DFT results

PBEsol gives triclinic LiAg<sub>3</sub>Cd<sub>2</sub>Ge<sub>2</sub>Se<sub>6</sub>Te<sub>2</sub> in P1, No. 1 a mean atomic volume of 27 Å3/atom.

HSE06 predicts that cubic RuRhAl<sub>2</sub>(110) surface in Fm-3m, No. 225 (10.5 Å film) (remark: doubtful) has a DOS near E<sub>F</sub> (about ±0.2 eV) of 0.222 states/eV per atom.

r2SCAN predicts that tetragonal MnFeAl in I4mm, No. 107 (remark: doubtful: it includes the strain energy of another functional's geometry) has an E<sub>f</sub> of 0.0 eV per atom.

r²SCAN+SOC gives neutral antisite Cu on the Rh sublattice (next to 4 Al and 4 Cu) in orthorhombic Rh<sub>4</sub>CuAl<sub>3</sub> in Pmmm, No. 47 (32-atom cell, from the pure elements) a defect formation enthalpy ΔH<sub>f</sub> of 0.8 eV.

SOGGA gives Zn substituting for Ge in YbFe2Ge2 in I4/mmm (1 in 10) a substitution energy E<sub>sub</sub> of 1.3 eV.

PBEsol gives Ca3IrSn3 in C2/m an E<sub>f</sub> of -0.7 eV per atom.

PET-OMAD-S (machine-learned potential) gives tetragonal TaNb<sub>2</sub>As in I-4, No. 82 a Hill shear modulus of 63.48 GPa, a VRH-averaged elastic modulus E of 170.6 GPa, an elastic modulus C<sub>11</sub> of 247.2 GPa, an elastic modulus C<sub>12</sub> of 157.8 GPa, an elastic modulus C<sub>13</sub> of 135.9 GPa and an elastic modulus C<sub>33</sub> of 283.4 GPa.

PBEsol predicts that Ca substituting for K in KNbO3 in P4mm (1 in 8) (remark: doubtful) has a cell length c of 3.984 Å and a change in average atomic volume of -1.301 %.